DFT results

Calculations on the (10-10) surface of Cu3Ge (space group P63/mmc) with the study of adsorption in HSE06 (starting from r²SCAN's structures) yield an adsorption energy of S by HSE06 of -0.67 eV. With the study of adsorption in HSE06 (starting from r²SCAN's structures), we obtain for the (0001) surface of Sr4SnSi (space group R-3m) an adsorption energy of S by HSE06 of -1.82 eV.